## bare rutile GeO2(110), ordered monolayer of the amine C18H39N (R-NH2 → RNH2*, R = octadecyl), 2.8 molecules per nm², 1 per cell
BEEF-vdW on rev-vdW-DF2 geometries results
remark: this kind of calculation missed its lab check; sensitive to the slab's thickness; such changes were mostly too negative
change in work function on coating (the step in the vacuum level, with no band bending): -2.75 eV

## perovskite SrHfO3 with 1 Zn for Sr in 8 formula units, stress-free, space group Pm
GGA-PBEsol results
remark: not checked against measurements
lowest zone-center optical phonon (40-atom cell, no LO-TO splitting): 70 cm-1
highest zone-center optical phonon (40-atom cell, no LO-TO splitting): 816 cm-1

## HBr adsorbate on pristine zb ZnS(110), no passivation, coverage 0.82 per nm², reacted: split into Br (on Zn) and H (on S), 1 Br-H bond opened
rev-vdW-DF2//r²SCAN+rVV10 results
remark: the same calculation in r2SCAN+rVV10 missed its lab check; other products may be lower
reactive adsorption energy from the gas (negative if exothermic): -0.59 eV

## bare m-HfO2(-111) with adsorbed CH3F, coverage 0.76 per nm², intact
ωB97M-V//r²SCAN+rVV10 results
remark: not checked against measurements
adsorption energy (negative if bound): -0.81 eV

## HfO2 on SiO2/Si(001), Si atom (bonded to 4 O at 1.61 to 1.63 Å; 3.0 Å from the defect's centre; 1.1 Å into the amorphous SiO2 from the SiO2/HfO2 interface nearest the channel's upper face) at an O vacancy (charge 0; 0.9 Å into the amorphous SiO2 from the SiO2/HfO2 interface nearest the channel's upper face) in a stack
HSE06 ΔSCF results
remark: atoms' shifts narrowly missed their lab check; one small model of the interface; includes a wider rearrangement of the stack; its carriers may lie in a trap of the stack's own; atoms move off their sites; a lower structure may be missing; the frozen core made Si's shifts 12% too large in test molecules; includes this model's interface dipole; not converged with the cell's size
core-level Si 2p binding-energy shift (relative to the mean line inside the Si without the defect): 3.68 eV

## amorphous In-Ga-Zn oxide (In:Ga:Zn = 1:1:4), O atom (of a hydroxyl; neighbours Ga at 1.87 Å (which has 4 O), Zn at 2.10 Å (4 O), Zn at 2.25 Å (4 O); H at 0.986 Å; 0.99 Å from the defect) at interstitial H (charge -1; as a hydroxyl; nearest metals Ga at 2.4 Å, Ga at 2.6 Å, Ga at 2.6 Å, Zn at 2.7 Å and Zn at 2.8 Å)
HSE06 ΔSCF on r²SCAN geometries results
remark: a learned potential made the glass; it may ionize in a larger cell; metals trap two of the electrons, and in HSE06 such forms are almost never as stable as charge +1; includes a lasting rearrangement of the glass; without the cell's charged background, about 0.2 eV higher per unit of positive charge
core-level O 1s binding-energy shift (relative to its element's mean in the defect-free film): 2.05 eV

## bare Co(0001), ordered monolayer of the alkyne C8H6 (R-C≡CH → RCC* + ½ H2, R = phenyl), 3.81 molecules per nm², 2 per cell
BEEF-vdW on rev-vdW-DF2 geometries results
remark: not checked against measurements; uncertain by about 0.2 μB
change in the ferromagnetic slab's spin moment on coating: -1.1 μB per molecule

## gaseous MnEt(CO)4, name: tetracarbonyl(ethyl)manganese
PBE0-D3(BJ)//ωB97X-D3(BJ) results
remark: not checked against measurements
adiabatic electron affinity (the anion is rearranged): 1.59 eV
anion vertical detachment energy (the anion is rearranged): 2.48 eV

## amorphous In-Ga-Zn oxide (In:Ga:Zn = 5:1:6), O atom (bonded to 3 In and 1 Zn; 2.62 Å from the defect) at interstitial H (charge +1; as a hydroxyl; nearest metals Zn at 2.4 Å, Zn at 2.4 Å, In at 2.6 Å, Ga at 2.7 Å and In at 2.9 Å)
r²SCAN results
remark: such values missed their lab check; a learned potential made the glass
quadrupole coupling C_Q of ¹⁷O: 2.01 MHz
field-gradient asymmetry η: 0.77

## monoclinic zirconium(IV) oxide (P21/c), baddeleyite structure, axes a < b < c, β = 99°, in tension along [001], other stresses relaxed
HSE06 on r²SCAN geometries results
remark: on a coarse k-mesh that may miss the band edges
band gap (at r2SCAN's highest stress): 5.56 eV

## individual Cr adatom at the Ag(111) B-step with triangular microfacets
transition-state theory on RPBE with r²SCAN+rVV10's prefactor results
remark: the same calculation in r2SCAN+rVV10 missed its lab check on barriers
rate per path of hopping along the step's foot (25 °C): 3.4e+08 s⁻¹
rate per path of hopping along the step's foot (100 °C): 1.9e+09 s⁻¹
rate per path of hopping along the step's foot (250 °C): 1.4e+10 s⁻¹
rate per path of hopping along the step's foot (400 °C): 4.2e+10 s⁻¹

## ZrS2 (P-3m1), (10-10) surface, 1T polytype, 15.9 Å slab, with a stepped cut in a cell of 3.68 × 11.71 Å, for the Zr atom 1.58 Å below the outermost atom
r²SCAN+rVV10 results
Bader charge: 2.15 e
shortest Zr-S distance: 2.428 Å

## zinc-blende GaP (F-43m), S migration by the vacancy mechanism, path: the lowest for long-range travel, on P's site, paired with a vacancy of P, charge -2
GGA-PBEsol results
remark: not checked against measurements
migration barrier: 2.47 eV

## polar orthorhombic (Pca21) Hf0.5Zr0.5O2 with Sr on 6.25% of the cation sites and compensating vacancies on 3.12% of the O sites, (001) film at 0% biaxial strain, one quasi-random Hf15Zr15Sr2O62 cell, uniform polarization reversal with oxygen crossing the cation planes, through Pbcm
GGA-PBEsol results
remark: not checked against measurements
switching barrier: 133.7 meV per formula unit
energy of the reversed state relative to the start, with the dopants left in place: 0.6 meV per formula unit
spontaneous polarization (half the charge switched along c): 62.6 μC/cm²

## amorphous Ga-Zn-O with Ga:Zn = 1:5, Zn atom (bonded to 4 O; 3.00 Å from the defect) at an O vacancy holding two H (charge 0; as two H on metals; the missing O was bonded to 4 Zn; nearest metals Zn at 2.0 Å, Zn at 2.1 Å, Zn at 2.4 Å, Zn at 2.8 Å and Zn at 2.9 Å)
HSE06 on r²SCAN geometries results
remark: such values missed their lab check; a learned potential made the glass; includes a lasting rearrangement of the glass; the sign means little, as η is near 1
quadrupole coupling C_Q of ⁶⁷Zn: 12.7 MHz

## amorphous SrTiO3 network, reaction Sr-O + HF → Sr-F + H-O of one molecule with one Sr-O bond, mean over 3 typical bonds
r²SCAN on r²SCAN+rVV10 geometries results
remark: the same calculation in r2SCAN+rVV10 missed its lab check on reaction energies; a learned potential made the glass; the search is unsure in glasses with a metal; at some sites the attacked bond doesn't fully break
reaction energy (from the free gas and the empty glass, negative if favourable): -0.83 eV

## Ti-substituted Pbca HfO2 (antipolar orthorhombic), Ti/(all cations) = 12.5%, clamped to the polar phase's (111) plane at -2% biaxial strain, in its own lowest orientation, one quasi-random Hf28Ti4O64 cell
r²SCAN+rVV10 results
remark: not checked against measurements
energy relative to the polar Pca21 film: -23.4 meV per formula unit

## C substituting for O, with H added, near the a-SiO2/a-InGaZnO4 interface, 1.7 Å into the amorphous InGaZnO4 from interface 1
TASK results
remark: one site in one model; the passivant doesn't stay bonded at the defect; a nearby site is lower; a lower state of another sort isn't counted; includes a wider rearrangement of the stack; an unsure charge correction; its depth differs with its charge; the same calculation in HSE06 missed its lab check
transition level above valence band of amorphous InGaZnO4 (+7/-1): 1.74 eV

## SiH2(SiH3)-H + H2O2 + HCl reaction in water oxidizing the Si-H bond (silicon cluster model), 3 further explicit waters, etchant at 1 mol/L, its parts already together, one-step oxidation
r²SCAN-D4/SMD//B3LYP-D4 results
remark: this method missed its lab check
Gibbs energy barrier at 25 °C (largest rise from the reactants or any minimum reached first): 88.5 kJ/mol
log10 of the Eyring rate per bond in s⁻¹ (25 °C, 1 mol/L of preassociated etchant): -2.7

## wurtzite AlN (P63mc), B on Al's site next to Y on Al's site, charge -1, spin 1/2, about Cs symmetry, nucleus: Al with 4 N at 1.88 to 1.92 Å and 1 B at 2.39 Å, 2.39 Å from the atom with the most spin, mean of 2 alike
HSE results
remark: the isotropic part lacks core polarization
isotropic ²⁷Al hyperfine coupling a: -9.15 MHz
axial ²⁷Al hyperfine coupling b (A∥ = a + 2b): 7.66 MHz

## Cu diffusion along the coincidence interface of Ru(0001) with N-terminated wurtzite AlN(000-1), matched at 4:3 surface cells, rotated by 30°, AlN strained by 0.5% and 0.5%
RPBE results
remark: the same calculation in r2SCAN missed its lab check; an idealized interface
activation energy including any defect formation (along [2-1-10]): 2.76 eV
activation energy including any defect formation (along [01-10]): 2.76 eV
activation energy in the easiest direction minus the bulk's: -1.68 eV
activation energy in the easiest direction minus the bulk's, plus the segregation energy: -2.32 eV

## amorphous In-Ga-Zn-O (In:Ga:Zn = 3:1:1), In atom (bonded to 6 O; 3.54 Å from the defect) (the lower in shift of 2 such) at an O vacancy with one H 2.1 Å away (charge -1; as H on metal; the missing O was bonded to 1 In and 3 Zn; the metals nearest to the vacant site are Zn at 1.6 Å, Zn at 1.9 Å, In at 2.0 Å, Zn at 2.7 Å and Zn at 3.3 Å)
r²SCAN results
remark: not checked against measurements; a learned potential made the glass; it may ionize in a larger cell; metals trap two of the electrons, and in HSE06 such forms are almost never as stable as charge +1; without the cell's charged background, about 0.2 eV higher per unit of positive charge; with the core hole its sign may differ
initial-state In 1s binding-energy shift (relative to its element's mean in the defect-free film): -0.21 eV
initial-state In 1s binding-energy shift (relative to the same atom without the defect): -0.18 eV

## hexagonal titanium carbosilicide (P63/mmc), vacancy-mediated migration of Ge, on Si's site, paired with a vacancy of Si
PBEsol on r²SCAN geometries results
remark: not checked against measurements; activation energies built on it missed their lab check
migration barrier (within the (001) plane): 0.77 eV
top of the highest hop in which the guest moves (above the lowest guest-vacancy pair): 0.77 eV

## one H atom on free-standing graphene with a divacancy whose 4 rim atoms are replaced by N
rev-vdW-DF2 on r²SCAN+rVV10 geometries results
remark: barely checked against measurements
binding energy (at its deepest site, against the free atom, positive if bound): 3.97 eV
energy relative to ½ H2 (at its deepest site): -1.55 eV
energy relative to an adatom on the pristine sheet (at its deepest site): -3.03 eV